DFT (PBEsol) predicts that Mg2Cu2Sr3P4 (space group P-3m1) has a softest optical mode frequency at q = 0 (negative if unstable) of 64.75 1/cm.

r2SCAN meta-GGA predicts that Pt2Co3Al (space group P2/m) (remark: doubtful: the cell isn't fully relaxed) has a softest optical mode frequency at q = 0 (negative if unstable) of 58.46 1/cm.

r2SCAN meta-GGA gives In4ZnP4Se (space group R3m) a softest optical mode frequency at q = 0 (negative if unstable) of 37.45 1/cm.

DFT (PBEsol) predicts that ThNa2As2 (space group P-3m1) ((11-20)-plane biaxial strain: +2.4%) has a softest optical mode frequency at q = 0 (negative if unstable) of 97.85 1/cm.

rVV10 predicts that TiZr2Se4S2 (space group C2/m) has a softest optical mode frequency at q = 0 (negative if unstable) of -82.72 1/cm.

r2SCAN meta-GGA predicts that LiTaN2 (space group I-42d) has a softest optical mode frequency at q = 0 (negative if unstable) of 182.9 1/cm, an orientationally averaged electronic relative permittivity εr,∞ of 5.718, a static refractive index n(0) averaged over directions of 2.391 and a double refraction (ne − no) of 0.259.

SevenNet-0+D3(BJ) (machine-learned potential) gives Hf2GeS4Se2 (space group Cm) ([010] axis strained uniaxially by -1%) a softest optical mode frequency at q = 0 (negative if unstable) of 52.62 1/cm.

vdW-DF-C09 predicts that GaSBr (space group C2/m) has a softest optical mode frequency at q = 0 (negative if unstable) of 43.49 1/cm.

PET-OMat-S (machine-learned potential) predicts that SnZn2Sc2 (space group Cmmm) has a softest optical mode frequency at q = 0 (negative if unstable) of 60.38 1/cm.

DFT (PBEsol) predicts that HfTaIn4 (space group P4/mmm) (+2% biaxial strain in the (001) plane) has a softest optical mode frequency at q = 0 (negative if unstable) of 62.05 1/cm.

DFT-LDA predicts that CdSnS2 (space group R-3m) (in the SnHgS2 lattice) (remark: doubtful: it relaxed to a cell whose proportions differ from the given one's by over 8%) has a softest optical mode frequency at q = 0 (negative if unstable) of 20.12 1/cm.

MACE-MPA-0 (machine-learned potential) gives Ni4TiMg (space group F-43m) a softest optical mode frequency at q = 0 (negative if unstable) of 87.76 1/cm.

DFT-LDA predicts that AgKF6 (space group R-3m) has a softest optical mode frequency at q = 0 (negative if unstable) of -57.12 1/cm, an orientationally averaged electronic relative permittivity εr,∞ of 3.314 and a static refractive index n(0) averaged over directions of 1.821.

HSE06 hybrid DFT predicts that Ni4Hf (space group I4/m) (in the TaNi4 lattice) has a softest optical mode frequency at q = 0 (negative if unstable) of 159.8 1/cm.

BEEF-vdW predicts that RhIr2V (space group P4/mmm) ((110) plane strained biaxially by +2%, remaining dimensions unchanged) has a softest optical mode frequency at q = 0 (negative if unstable) of 74.78 1/cm.

r2SCAN meta-GGA predicts that CuAl2-type FeGe2 ((110)-plane biaxial strain: +1.6%) has a softest optical mode frequency at q = 0 (negative if unstable) of 121.7 1/cm.

GFN1-xTB (tight binding) predicts that InGa3P3Sb (space group R3m) (+1% biaxial strain in the (0001) plane, other dimensions held) has a softest optical mode frequency at q = 0 (negative if unstable) of 34.58 1/cm.

r2SCAN meta-GGA gives TaAu3Se2Te2 (space group Cmm2) a softest optical mode frequency at q = 0 (negative if unstable) of 28.99 1/cm, a directionally averaged lattice thermal conductivity κL at 300 K of 1.017 W/m·K and an average κL at 300 K (isotopically pure) of 1.018 W/m·K.

PET-MAD-S 1.6 (machine-learned potential) predicts that GaIn5P4As2 (space group P3m1) has a softest optical mode frequency at q = 0 (negative if unstable) of 31.26 1/cm, a directionally averaged lattice thermal conductivity κL at 300 K of 20.67 W/m·K, a phonon thermal conductivity κph in the plane normal to c at 300 K of 21.34 W/m·K, a lattice contribution to the c-axis thermal conductivity at 300 K of 19.33 W/m·K and an average κL at 300 K (isotopically pure) of 20.75 W/m·K.

r2SCAN+D3(BJ) predicts that PbCdSeTe (space group P3m1) (under 1.5 GPa pressure) has a softest optical mode frequency at q = 0 (negative if unstable) of 13.29 1/cm.

r2SCAN meta-GGA gives AlB2-type ScB2 (space group P6/mmm) ([0001] axis strained uniaxially by +3%) a softest optical mode frequency at q = 0 (negative if unstable) of 392.9 1/cm.

PET-MAD-S 1.6 (machine-learned potential) gives KCsH2I4 (space group I422) a softest optical mode frequency at q = 0 (negative if unstable) of 23.15 1/cm.

r2SCAN meta-GGA gives paramontroseite VO2 ((010)-plane biaxial strain: +1.2%) a softest optical mode frequency at q = 0 (negative if unstable) of 39.02 1/cm.

DFT (PBEsol) predicts that AgCuS (space group P63/mmc) has a softest optical mode frequency at q = 0 (negative if unstable) of 20.73 1/cm.

BEEF-vdW predicts that NbVO5 (space group P4/nmm) has a softest optical mode frequency at q = 0 (negative if unstable) of 62.04 1/cm.

SevenNet-l3i5+D3(BJ) (machine-learned potential) gives NbS2Br2 (space group P-1) a softest optical mode frequency at q = 0 (negative if unstable) of 60.43 1/cm.

DFT (PBEsol) gives AlScPAs (space group R3m) ((11-20)-plane biaxial strain: -1%) a softest optical mode frequency at q = 0 (negative if unstable) of 16.65 1/cm, an orientationally averaged electronic relative permittivity εr,∞ of 9.397 and a static refractive index n(0) averaged over directions of 3.065.

DFT-LDA predicts that IrSr2H5 (space group I4mm) ([001] axis strained uniaxially by +3.6%) has a softest optical mode frequency at q = 0 (negative if unstable) of 112.5 1/cm.

DFT (PBEsol) predicts that NbAs2 (space group C2/m) ((100)-plane biaxial strain: +3%) has a softest optical mode frequency at q = 0 (negative if unstable) of 121.1 1/cm.

r2SCAN meta-GGA predicts that Zn4MgSe5 (space group I-4m2) ((001) plane strained biaxially by -4.5%, remaining dimensions unchanged) has a softest optical mode frequency at q = 0 (negative if unstable) of 42.01 1/cm, an orientationally averaged electronic relative permittivity εr,∞ of 5.873, a static refractive index n(0) averaged over directions of 2.424 and a double refraction (ne − no) of 0.007.

HSE06 hybrid DFT gives SnCs2Cl5I (space group I4mm) a softest optical mode frequency at q = 0 (negative if unstable) of 20.91 1/cm.

PET-MAD-S 1.6 (machine-learned potential) predicts that Zn2Ti6C (space group P4/mmm) has a softest optical mode frequency at q = 0 (negative if unstable) of 125.3 1/cm.